According to r2SCAN, LiMn<sub>3</sub>C (No. 221) has a density of 4.69 g/cm³, an energy above competing phases of 59 meV/atom, a cohesive energy of 3.79 eV/atom and a states at Fermi level of 0.48 per eV per atom.